DFT results

Task: estimate the r²SCAN with semicore states result for an O atom (bonded to 1 In, 1 Ga and 1 Zn at 1.84 to 2.12 Å) in low-density a-InGaZnO4 (ρ = 5.24 g/cm³) (no defects, quench #1) (remark: such values missed their lab check; a learned potential made the glass; the sign means little, as η is near 1).
Answer: ¹⁷O C_Q 4.18 MHz